Simulation summary

## Y₈Ti (I4/mmm, No. 139)
PET-MAD-S 1.6 (machine-learned potential) results
compression modulus: 39 GPa

## ordered Ba₀.₅Sr₁.₅SnTe₃ (P1, No. 1)
PET-MAD-S 1.6 (machine-learned potential) results
compression modulus: 30 GPa

## YCoGa (P6̄2m, No. 189)
SevenNet-0 (machine-learned potential) results
compression modulus: 97 GPa

## Rh₃CoNi₁₂ (P4/mmm, No. 123)
DFT (PBEsol) results
compression modulus: 234 GPa

## V₆CrRu₅ (Immm, No. 71)
PET-OMat-S (machine-learned potential) results
compression modulus: 237 GPa

## ZrPdSn (P63/mmc)
SevenNet-0 (machine-learned potential) results
compression modulus: 127 GPa

## TaAsO5 (P4/n)
DFT (PBEsol) results
compression modulus: 70 GPa

## NaAgTeI₆ (R3, No. 146)
PBEsol+D3 results
compression modulus: 21 GPa